{"compound": "hexagonal CoCu intermetallic", "space_group": "P-6m2, no. 187", "method": "WC", "average DOS within approximately ±0.2 eV of the Fermi level [states/eV per atom]": 1.023, "Fermi-surface average of vF [10⁵ m/s]": 3.125, "DOS spin polarization near EF [%]": -65.97, "maximum spin magnetic moment on a single atom [μB]": 1.560}
{"compound": "orthorhombic Ba2OI2", "space_group": "Cmmm, no. 65", "method": "RPBE", "remark": "doubtful", "hole eff. mass (directional harmonic avg.) [m₀]": 1.436}
{"compound": "Nb2S5", "space_group": "I4/mmm", "system": "at 4 GPa", "method": "PET-OMat-S (machine-learned potential)", "volume per atom [Å³/atom]": 32}
{"compound": "rhombohedral aluminum indium gallium oxide Al2InGaO6", "space_group": "R3, no. 146", "method": "HSE06@PBE", "theoretical minimum direct band gap [eV]": 4.507}
{"compound": "monoclinic lithium vanadium tungsten oxide Li2V3WO8", "space_group": "C2/c, no. 15", "method": "r²SCAN", "magnetization M [μB/atom]": 0.1}
{"compound": "Ti3Nb2Ru5", "space_group": "P2/m", "method": "r²SCAN", "minimum distance from Ti to its nearest neighbors [Å]": 2.645, "maximum first-shell bond length around titanium [Å]": 2.691}
{"compound": "tetragonal Pd6AlBi intermetallic", "space_group": "P4/mmm, no. 123", "system": "uniaxial [001] strain of -1%", "method": "PBEsol", "volume per atom [Å³/atom]": 15}
{"compound": "TaCrCN", "space_group": "Pmm2", "method": "PBE", "volume per atom [Å³/atom]": 10}
{"compound": "rhombohedral Cs2TeCl3Br3", "space_group": "R3m, no. 160", "method": "PBEsol", "hole eff. mass (directional harmonic avg.) [m₀]": 1.704, "VRH shear modulus G [GPa]": 6.38, "isotropic Young's modulus in the Voigt–Reuss–Hill (VRH) scheme [GPa]": 16.10, "second-order elastic constant C11 [GPa]": 20.46, "second-order elastic constant C12 [GPa]": 6.98}
{"compound": "rhombohedral Sb2Se2Te", "space_group": "R-3m, no. 166", "method": "MACE-MPA-0+D3(BJ) (machine-learned potential)", "remark": "without LO-TO splitting", "highest-frequency Γ mode without LO–TO splitting [1/cm]": 199}
{"compound": "monoclinic ordered ZrSe1.5Te0.5", "space_group": "Cm, no. 8", "system": "-0.5% equibiaxial strain in (100)", "method": "LDA", "energy relative to the unstrained structure [meV/atom]": 0.511, "mean in-plane normal stress in the tension-positive convention [GPa]": -0.593}
{"compound": "orthorhombic Hf4CN3", "space_group": "Cmmm, no. 65", "system": "(001) in-plane biaxial strain of +1%, no out-of-plane cell relaxation", "method": "PBE", "average nearest-neighbour interatomic distance [Å]": 2.290, "minimum distance from C to its nearest neighbors [Å]": 2.280, "maximum first-shell bond length around carbon [Å]": 2.281}